- orthorhombic Ge2 Li1 N3 (No. 36): the study of doping limits (r²SCAN, against HSE06's band edges) n-type Fermi-level pinning position below the conduction band edge 0.49 eV, EF − EV at the p-type doping limit 1.55 eV
- monoclinic Na1 Nb1 O6 Pr2 (No. 14): r²SCAN density 6.04 g/cc, decomposition energy ΔEd (compound minus competing phases) -5 meV per atom
- Ge4SiSe6 (Cc), (11-1) surface: r²SCAN+rVV10 surface energy per unit area 0.29 J/m²
- cubic antiperovskite Sr3AsN: r²SCAN+rVV10 shear modulus μ 44 GPa, Young modulus 103 GPa
- monoclinic Ag8 Al8 O1 S15 (No. 5): G0W0 with spin-orbit coupling calculated bandgap 3.07 eV
- triclinic Cl8 Mn7 O18 Sb10 (No. 2): r²SCAN+U+rVV10 calculated bandgap 2.16 eV
- cubic calcium metaniobate (No. 225), (100) face, atoms: as cut: r²SCAN+rVV10 ionisation energy I at the semilocal level 5.87 eV, electron affinity at the semilocal level 3.90 eV
- tetragonal As1 Cu1 In2 Te2 (No. 119): HSE calculated Eg^dir 0.57 eV, calculated band gap including spin-orbit coupling 0.37 eV
- rhombohedral In1 O6 Y3 (No. 148), Fe(i) defect: r²SCAN, against HSE06's band edges donor energy level below the bottom of the conduction band 1.88 eV, acceptor ionization energy ΔEA from the valence band edge 4.09 eV, deepest defect level measured from the nearest band edge 1.95 eV
- Nb2Al (P42/mnm): r²SCAN magnetic moment 0.00 μ_B/atom
- monoclinic Ca7 F1 Nb1 O17 Si4 (No. 7): HSE calculated Eg^dir 5.59 eV
- rock-salt SrSe (Fm-3m): HSE calculated Eg^dir 3.70 eV; vs measured: smallest direct gap 4.47 eV (NaCl structure, 2 K, at X)
- trigonal Mg2 P2 Zn1 (No. 156), (0001) face: r²SCAN+rVV10 surface energy per unit area 0.84 J/m²
- cubic Au3 Te4 Ti1 (No. 215), V(Au) (q = 0) defect: r²SCAN+rVV10 total magnetic moment difference (cell with one vacancy minus perfect cell) 0.00 Bohr magnetons
- zircon-type terbium vanadate: PBEsol with Hubbard-I f levels (remark: probably, if the other bands' is wider than in PBEsol) DFT+Hubbard-I bandgap, when zero or bounded by a 4f state 3.7 eV
- monoclinic Ir4 Si5 (No. 11): r²SCAN+rVV10 ΔEf -0.70 eV atom⁻¹
- cubic Be4 Ta1 Zr1 (No. 216): r²SCAN density 6.90 g/cc, decomposition energy ΔEd (compound minus competing phases) 122 meV per atom, cohesive energy 4.93 eV atom⁻¹, N(EF) 0.35 per eV per atom
- triclinic C3 Cu2 S3 (No. 2): r²SCAN+rVV10 density 3.75 g/cc, decomposition energy ΔEd (compound minus competing phases) 182 meV per atom, cohesive energy 5.05 eV atom⁻¹, N(EF) 0.14 per eV per atom
- tetragonal Pt5 Rh4 (No. 139), (301) face: r²SCAN r²SCAN adsorption energy of OH 0.18 eV, r²SCAN adsorption energy of OOH 3.26 eV, OH adsorption energy minus OOH adsorption energy with the r2SCAN meta-GGA functional -3.088 eV
- monoclinic I4 K1 Nb1 O1 (No. 5): optB86b-vdW calculated bandgap 0.61 eV
- orthorhombic Li1 N3 Si2 (No. 36): r²SCAN+rVV10 density 3.02 g/cc, decomposition energy ΔEd (compound minus competing phases) -110 meV per atom, cohesive energy 5.65 eV atom⁻¹
- trigonal Al1 Ge1 P1 (No. 156): r²SCAN+rVV10 shear modulus μ 52 GPa, Young modulus 130 GPa
- monoclinic Al2 Cu2 S3 Te1 (No. 5): r²SCAN magnetic moment 0.00 μ_B/atom
- triclinic Ge5 O24 Si1 Zn12 (No. 1), (01-1) face: r²SCAN surface energy per unit area 1.11 J/m²
- KAg7Al8O16 (P-6m2): HSE magnetic moment 0.00 μ_B/atom
- hexagonal Co2 La2 Te1 (No. 194): r²SCAN ΔEf -0.70 eV atom⁻¹
- ZnRu2O6 (P42/mnm), neutral O vacancy: r²SCAN total magnetic moment difference (cell with one vacancy minus perfect cell) 1.99 Bohr magnetons
- Ni2PtSi4 (R-3m), (10-11) surface, no spin: r²SCAN electron work function 4.90 eV
- orthorhombic lithium orthozirconate (No. 63): r²SCAN+rVV10 cell volume per atom 10.5 Å3/atom
- orthorhombic Nb1 Ta4 V3 (No. 47): r²SCAN magnetic moment 0.00 μ_B/atom
- WRu4Ga3 (R-3m): r²SCAN bulk modulus B 252 GPa
- cubic As1 Ir1 Se1 (No. 198), (201) face: r²SCAN surface energy per unit area 1.63 J/m²